First-principles data

compound	symmetry	case	method	E_vac − E_VBM [eV]
rhombohedral Bi2Se3	R-3m	sheet, 2 layers	LDA	5.91
gallium vanadium carbide (GaVC2)	P6_3mc	(11-20) slab, film thickness 6.6 Å	revPBE	3.90
BiSbTe3	C2/m	sheet, 1 layer	PBE+D3(BJ)	5.10
AgCuS	Cmcm	(010) surface, 13.4 Å film	GGA-PBEsol	4.84